Calculated properties

Formula; Case; Method; Remark; Adsorption energy, negative when adsorption is favourable [eV]
La(iPrCp)3 adsorbed on α-cristobalite SiO2(101) with 4.9 single silanols per nm²; coverage 0.61 per nm², intact; r2SCAN+rVV10; this method missed its lab check; -1.53